DFT results

1. PdK4O4 in I4/m: r2SCAN average volume of potassium atoms by Bader partitioning 19.5 Å^3, average volume of palladium atoms by Bader partitioning 19.9 Å^3, average volume of oxygen atoms by Bader partitioning 16.1 Å^3
2. Ni2LaBa in Amm2: r2SCAN average volume of barium atoms by Bader partitioning 31.9 Å^3, average volume of lanthanum atoms by Bader partitioning 29.2 Å^3, average volume of nickel atoms by Bader partitioning 24.3 Å^3
3. Na3MnPu2Se6 in C2/m: r2SCAN+rVV10 average volume of sodium atoms by Bader partitioning 9.5 Å^3, average volume of manganese atoms by Bader partitioning 13.1 Å^3, average volume of plutonium atoms by Bader partitioning 20.4 Å^3, average volume of selenium atoms by Bader partitioning 35.6 Å^3
4. Pt3IrSr2Sb4 in P-4m2: r2SCAN average volume of strontium atoms by Bader partitioning 19.0 Å^3, average volume of iridium atoms by Bader partitioning 25.1 Å^3, average volume of platinum atoms by Bader partitioning 25.8 Å^3, average volume of antimony atoms by Bader partitioning 22.8 Å^3
5. CdRb2AsH in P21/m: r2SCAN+rVV10 average volume of rubidium atoms by Bader partitioning 31.1 Å^3, average volume of cadmium atoms by Bader partitioning 26.5 Å^3, average volume of arsenic atoms by Bader partitioning 44.9 Å^3, average volume of hydrogen atoms by Bader partitioning 15.6 Å^3
6. Cr5V4Nb in P4/mmm: r2SCAN average volume of niobium atoms by Bader partitioning 15.7 Å^3, average volume of vanadium atoms by Bader partitioning 11.7 Å^3, average volume of chromium atoms by Bader partitioning 14.1 Å^3
7. CoVTi2 in P4/mmm: r2SCAN average volume of titanium atoms by Bader partitioning 11.3 Å^3, average volume of vanadium atoms by Bader partitioning 17.2 Å^3, average volume of cobalt atoms by Bader partitioning 18.2 Å^3
8. NbZrSi2 in Pmc21: r2SCAN average volume of zirconium atoms by Bader partitioning 13.9 Å^3, average volume of niobium atoms by Bader partitioning 16.0 Å^3, average volume of silicon atoms by Bader partitioning 17.9 Å^3
9. Ga2Zn8Ni in C2/m: r2SCAN average volume of nickel atoms by Bader partitioning 13.7 Å^3, average volume of zinc atoms by Bader partitioning 14.6 Å^3, average volume of gallium atoms by Bader partitioning 17.5 Å^3
10. In2AgLiI4 in P2/m: r2SCAN+rVV10 average volume of lithium atoms by Bader partitioning 4.4 Å^3, average volume of silver atoms by Bader partitioning 21.3 Å^3, average volume of indium atoms by Bader partitioning 31.3 Å^3, average volume of iodine atoms by Bader partitioning 44.9 Å^3
11. BeLa3SbS7 in P63: r2SCAN average volume of lanthanum atoms by Bader partitioning 21.6 Å^3, average volume of beryllium atoms by Bader partitioning 2.1 Å^3, average volume of antimony atoms by Bader partitioning 18.7 Å^3, average volume of sulfur atoms by Bader partitioning 29.0 Å^3
12. Pt2PdTe4 in C2/m: r2SCAN average volume of palladium atoms by Bader partitioning 18.3 Å^3, average volume of platinum atoms by Bader partitioning 20.8 Å^3, average volume of tellurium atoms by Bader partitioning 27.3 Å^3
13. SrIrPtAl2 in P4/nmm: r2SCAN average volume of strontium atoms by Bader partitioning 17.4 Å^3, average volume of iridium atoms by Bader partitioning 28.0 Å^3, average volume of platinum atoms by Bader partitioning 36.6 Å^3, average volume of aluminum atoms by Bader partitioning 7.4 Å^3
14. Au2Si in Pna21: r2SCAN average volume of gold atoms by Bader partitioning 21.3 Å^3, average volume of silicon atoms by Bader partitioning 12.5 Å^3
15. CuPd6Ba2P in R-3m: r2SCAN average volume of barium atoms by Bader partitioning 25.4 Å^3, average volume of palladium atoms by Bader partitioning 21.0 Å^3, average volume of copper atoms by Bader partitioning 13.5 Å^3, average volume of phosphorus atoms by Bader partitioning 15.4 Å^3
16. Am5CmN6 in C2/m: r2SCAN average volume of americium atoms by Bader partitioning 18.0 Å^3, average Bader volume of Cm 17.7 Å^3, average volume of nitrogen atoms by Bader partitioning 13.4 Å^3
17. Pd2Mg3Y2 in C2/m: r2SCAN average volume of yttrium atoms by Bader partitioning 17.8 Å^3, average volume of magnesium atoms by Bader partitioning 14.9 Å^3, average volume of palladium atoms by Bader partitioning 37.9 Å^3
18. Cr2CaO7 in P21: r2SCAN average volume of calcium atoms by Bader partitioning 11.9 Å^3, average volume of chromium atoms by Bader partitioning 7.4 Å^3, average volume of oxygen atoms by Bader partitioning 18.4 Å^3
19. Am3CuGeS7 in P63: r2SCAN average volume of copper atoms by Bader partitioning 12.6 Å^3, average volume of americium atoms by Bader partitioning 20.0 Å^3, average volume of germanium atoms by Bader partitioning 11.9 Å^3, average volume of sulfur atoms by Bader partitioning 24.7 Å^3
20. EuSiTeO6 in P312: r2SCAN average volume of europium atoms by Bader partitioning 18.4 Å^3, average volume of silicon atoms by Bader partitioning 2.6 Å^3, average volume of tellurium atoms by Bader partitioning 9.1 Å^3, average volume of oxygen atoms by Bader partitioning 14.1 Å^3
21. C10H11NTe in P-1: r2SCAN+rVV10 average volume of carbon atoms by Bader partitioning 11.9 Å^3, average volume of hydrogen atoms by Bader partitioning 6.6 Å^3, average volume of nitrogen atoms by Bader partitioning 10.5 Å^3, average volume of tellurium atoms by Bader partitioning 36.3 Å^3
22. NaPbInCl6 in P-31c: r2SCAN+rVV10 average volume of sodium atoms by Bader partitioning 8.8 Å^3, average volume of lead atoms by Bader partitioning 24.5 Å^3, average volume of indium atoms by Bader partitioning 13.6 Å^3, average volume of chlorine atoms by Bader partitioning 32.3 Å^3
23. AlZnCu in Imm2: r2SCAN average volume of copper atoms by Bader partitioning 15.7 Å^3, average volume of zinc atoms by Bader partitioning 15.2 Å^3, average volume of aluminum atoms by Bader partitioning 9.5 Å^3
24. In2Pd in Fddd: r2SCAN average volume of palladium atoms by Bader partitioning 19.3 Å^3, average volume of indium atoms by Bader partitioning 21.1 Å^3
25. VMg14CuO16 in Pmmm: r2SCAN+U average volume of copper atoms by Bader partitioning 9.6 Å^3, average volume of magnesium atoms by Bader partitioning 4.5 Å^3, average volume of vanadium atoms by Bader partitioning 8.4 Å^3, average volume of oxygen atoms by Bader partitioning 13.7 Å^3
26. Pt4ZrSc5 in P4/mmm: r2SCAN average volume of scandium atoms by Bader partitioning 10.9 Å^3, average volume of zirconium atoms by Bader partitioning 30.2 Å^3, average volume of platinum atoms by Bader partitioning 26.1 Å^3
27. Sr3Cu2RuO9 in P-3m1: r2SCAN+U average volume of strontium atoms by Bader partitioning 15.4 Å^3, average volume of copper atoms by Bader partitioning 7.3 Å^3, average volume of ruthenium atoms by Bader partitioning 9.0 Å^3, average volume of oxygen atoms by Bader partitioning 11.8 Å^3
28. YAgNa2F6 in P21/c: r2SCAN average volume of sodium atoms by Bader partitioning 8.5 Å^3, average volume of silver atoms by Bader partitioning 22.0 Å^3, average volume of yttrium atoms by Bader partitioning 12.4 Å^3, average volume of fluorine atoms by Bader partitioning 16.5 Å^3
29. Ba5H4S2 in R-3m: r2SCAN+rVV10 average volume of barium atoms by Bader partitioning 32.6 Å^3, average volume of hydrogen atoms by Bader partitioning 16.5 Å^3, average volume of sulfur atoms by Bader partitioning 37.0 Å^3
30. ZrMoC2 in R-3m: r2SCAN average volume of zirconium atoms by Bader partitioning 10.9 Å^3, average volume of molybdenum atoms by Bader partitioning 11.6 Å^3, average volume of carbon atoms by Bader partitioning 11.8 Å^3
31. CrVB4 in P6/mmm: r2SCAN average volume of vanadium atoms by Bader partitioning 8.0 Å^3, average volume of chromium atoms by Bader partitioning 8.3 Å^3, average volume of boron atoms by Bader partitioning 7.7 Å^3
32. Ba6SbS2Cl3 in C2/m: r2SCAN+rVV10 average volume of barium atoms by Bader partitioning 29.9 Å^3, average volume of antimony atoms by Bader partitioning 53.4 Å^3, average volume of sulfur atoms by Bader partitioning 36.7 Å^3, average volume of chlorine atoms by Bader partitioning 33.9 Å^3